{"formula": "Ba5N2SeS", "sg": "Cm", "xc": "r2SCAN", "mean atomic volume [Å^3/atom]": 30.6}
{"formula": "Ag2CdSiS2Se2", "sg": "C2", "case": "-0.8% biaxial strain in the (001) plane", "xc": "PBEsol", "mean atomic volume [Å^3/atom]": 23.0}
{"formula": "Ag5Te2Se", "sg": "C2/c", "case": "+2.4% (001) biaxial strain", "xc": "PBEsol", "mean atomic volume [Å^3/atom]": 25.4}
{"formula": "mu-Ta7Co6", "case": "+0.5% (0001) biaxial strain", "xc": "r2SCAN", "mean atomic volume [Å^3/atom]": 14.2}
{"formula": "VHg", "sg": "P21/m", "xc": "AM05", "mean atomic volume [Å^3/atom]": 17.2}
{"formula": "Ta2W3N5", "sg": "Amm2", "case": "+2% (001) biaxial strain", "xc": "PBEsol", "mean atomic volume [Å^3/atom]": 10.6}
{"formula": "La2Pt2SiGe3", "sg": "Amm2", "case": "[001] axis strained uniaxially by +3%", "xc": "PBEsol", "mean atomic volume [Å^3/atom]": 20.4}
{"formula": "C5H9I4Hg2NO2", "sg": "P1", "xc": "rVV10", "mean atomic volume [Å^3/atom]": 16.9}
{"formula": "CaCoIn", "sg": "Pnma", "xc": "HSE06", "mean atomic volume [Å^3/atom]": 20.6}
{"formula": "Li2MgCdF6", "sg": "P4/mmm", "xc": "rev-vdW-DF2", "mean atomic volume [Å^3/atom]": 14.6}
{"formula": "Sr2Ir", "sg": "I4/mcm", "xc": "PET-OMAD-S (machine-learned potential)", "mean atomic volume [Å^3/atom]": 28.5}
{"formula": "Nb3Sb2", "sg": "R-3m", "case": "at a pressure of 2 GPa", "xc": "r2SCAN+D3(BJ)-ATM", "mean atomic volume [Å^3/atom]": 20.8}
{"formula": "Sr2CdGeN", "sg": "P21/m", "case": "-2% (001) biaxial strain", "xc": "PBEsol", "mean atomic volume [Å^3/atom]": 23.6}
{"formula": "VMo6Cr", "sg": "Cmmm", "xc": "SevenNet-0 (machine-learned potential)", "mean atomic volume [Å^3/atom]": 15.2}
{"formula": "NaCa3Ta4N8", "sg": "R-3m", "xc": "PBEsol", "mean atomic volume [Å^3/atom]": 11.8}
{"formula": "Ga2B3As3Sb2", "sg": "Imm2", "xc": "r2SCAN", "mean atomic volume [Å^3/atom]": 19.0}